DFT results

Within transition-state theory on HSE06-D3(BJ)//r2SCAN+rVV10, the etch step Cl2(g) → Cl (on a further Ge) + Cl (on a further Si), with the surface's Ge-Si parted (the first reaction of Cl2 near the Ge-Si dimer bond of (*Si)2(*SiH)GeH) on Si0.5Ge0.5(100)-(2×1), with one H on each dimer atom (at a site where one Ge atom starts bonded to H at 1.54, Si at 2.40, Si at 2.41, Si at 2.44 Å, 1.22 nm² cell) (remark: r2SCAN+rVV10 missed its lab check on barriers; another bond may react more easily; one random arrangement of the alloy) is found to have a lg(r/s⁻¹) per free surface site at 25 °C, starting from the gas at a pressure of 1 Torr of -2.6, a lg(r/s⁻¹) per free surface site at 250 °C, starting from the gas at a pressure of 1 Torr of -0.4, a lg(r/s⁻¹) per free surface site at 600 °C, starting from the gas at a pressure of 1 Torr of 0.9, a log10 of the rate constant (s⁻¹) from the adsorbed state at 25 °C of 3.4, a log10 of the rate constant (s⁻¹) from the adsorbed state at 250 °C of 7.1 and a log10 of the rate constant (s⁻¹) from the adsorbed state at 600 °C of 9.0. the gas-phase reaction Fe(CO)4(thf) → Fe(CO)4 + THF (thf: tetrahydrofuran) was studied in ωB97M(2)//PBE0-D3(BJ) (remark: this method missed its lab check; far from the other functionals; a ground state's spin is unsure), where its BDE at 298 K equals 143.4 kJ mol⁻¹. Within DFT (r2SCAN), the (110) face of titanium silicide TiSi$_{2}$ (Fddd) (C54 structure, b < a < c setting, 16.5 Å thick slab, relaxed (1×1) surface cell, cleaved at an interlayer spacing of 0.72 Å, both surfaces Si-terminated, Si atom 2.29 Å below the topmost atom) (remark: r2SCAN probably overstates the clean faces' magnetism) is found to have a z − z$_{bulk}$ (z along the outward surface normal) of -0.16 Å, an in-plane shift Δr$_{∥}$ from the bulk lattice site of 0.08 Å, a QTAIM atomic charge of -0.73 e and a closest Si–Si separation of 2.375 Å. Within DFT (PBEsol), the strontium indium nitride Sr$_{4}$In$_{2}$N (I4$_{1}$/amd) (cell and coordinates from the r²SCAN meta-GGA) is found to have a specific Sharvin conductance, (001) plane of 0.0507 ×10¹⁵ S/m², a specific Sharvin conductance, (100) plane of 0.221 ×10¹⁵ S/m², a specific Sharvin conductance, (110) plane of 0.231 ×10¹⁵ S/m², a specific Sharvin conductance, (101) plane of 0.219 ×10¹⁵ S/m² and a specific Sharvin conductance, (111) plane of 0.230 ×10¹⁵ S/m².